Calculated properties

Formula	Symmetry	Theory	Remark	Calculated absorption onset relative to the band gap [eV]	Photon energy at which the direct absorption coefficient reaches 10 μm⁻¹ [eV]	α_dir(589 nm) [per μm]	Ideal solar cell efficiency for a 0.5 μm thick absorber with direct absorption only [%]
CrCmO4	I4122, no. 98	r2SCAN+U shifted to the HSE06 gap	-	0.33	2.29	0.00	9.9
HgI3	C2, no. 5	r2SCAN shifted to the HSE06 gap with spin–orbit coupling	-	0.07	2.48	0.00	16.7
ordered Mg0.5Cd0.5Se	P3m1, no. 156	r2SCAN+rVV10 shifted to the HSE06 gap	-	0.04	3.58	0.00	14.0
RbSbH2Br8	P-1, no. 2	r2SCAN+rVV10 shifted to the HSE06 gap	-	0.14	2.39	0.00	17.1
Ca2CdAsP	Cmc21, no. 36	r2SCAN+rVV10 shifted to the HSE06 gap	-	0.19	2.43	1.6	20.1
C36H12F4N4	P-1, no. 2	r2SCAN+rVV10 shifted to the HSE06 gap	-	0.01	0.84	1.6	18.9
Rb3AmO4	P2/c, no. 13	r2SCAN shifted to the HSE06 gap	-	0.17	2.22	0.00	16.7
BaGa2UCl8	Pmmm	r2SCAN+rVV10 shifted to the HSE06 gap	-	0.10	4.82	0.34	16.6
ReGaGe	I4mm, no. 107	r2SCAN shifted to the HSE06 gap	-	0.49	1.85	15	8.3
NaCa2AcS4	P2/m, no. 10	r2SCAN+rVV10 shifted to the HSE06 gap	-	0.86	3.98	0.00	1.4
YbY2S4	I-42d, no. 122	r2SCAN shifted to the HSE06 gap	-	0.03	2.10	10	27.4
α-arsenic telluride	C2/m, no. 12	r2SCAN+rVV10 shifted to the HSE06 gap	-	0.14	1.15	73	22.7
Sr4Bi2S	Cmce, no. 64	r2SCAN shifted to the HSE06 gap with spin–orbit coupling	-	0.20	1.53	26	19.0
SrBiAlS4	P21/m, no. 11	r2SCAN shifted to the HSE06 gap with spin–orbit coupling	-	0.08	2.46	0.00	15.9
IrNb3(PO4)6	R3, no. 146	r2SCAN shifted to the HSE06 gap	-	0.02	2.44	0.00	12.7
BaSm2Se4	Pnma, no. 62	r2SCAN+rVV10 shifted to the HSE06 gap	4f levels left out	0.67	3.42	0.00	7.8
NaSr2SbO	P4/mmm, no. 123	r2SCAN+rVV10 shifted to the HSE06 gap	-	0.08	2.44	7.4	28.5
UTe2Br2	C2/m	r2SCAN+rVV10 shifted to the HSE06 gap	-	0.16	1.32	17	25.2
ordered Sr0.5Ca0.5Te	P4/mmm, no. 123	r2SCAN shifted to the HSE06 gap with spin–orbit coupling	-	0.88	3.31	0.0052	3.8
KYZnTe3	Cmcm, no. 63	r2SCAN+rVV10 shifted to the HSE06 gap	-	0.22	2.86	0.00	14.4
In2Po5	C2/m	r2SCAN+rVV10 shifted to the HSE06 gap	-	0.21	1.23	52	20.6
NaTlCaO3	P21/m, no. 11	r2SCAN shifted to the HSE06 gap	-	0.47	3.28	0.00	7.9
Ra2PtH4	I4/mmm, no. 139	r2SCAN shifted to the HSE06 gap	-	0.07	2.59	0.00	10.7
CsTlBr3	R-3, no. 148	r2SCAN+rVV10 shifted to the HSE06 gap	-	0.61	1.65	17	16.2
LiCrBr4	P2/m, no. 10	r2SCAN+U+rVV10 shifted to the HSE06 gap	-	0.37	2.97	0.00	5.5
KLiOsBr6	P-31c	r2SCAN+rVV10 shifted to the HSE06 gap	-	0.02	1.52	0.00	17.4
MnTiMoO6	P42nm	r2SCAN+U shifted to the HSE06 gap	-	0.19	1.77	25	27.2
Na4Y3NpS8	R-3m, no. 166	r2SCAN shifted to the HSE06 gap	-	0.03	2.75	3.2	24.0
Ag8SeCl6	R-3	r2SCAN shifted to the HSE06 gap	-	0.33	3.29	2.1	20.0
C13H11N3O3S	C2, no. 5	r2SCAN+rVV10 shifted to the HSE06 gap	-	0.01	2.58	0.00	12.6
C12H36Br2P4Tc	I-42m, no. 121	r2SCAN+rVV10 shifted to the HSE06 gap	-	0.98	4.71	0.00	1.0
Li3Sc2TiS6	C2/m	r2SCAN shifted to the HSE06 gap	-	0.11	2.78	3.4	21.8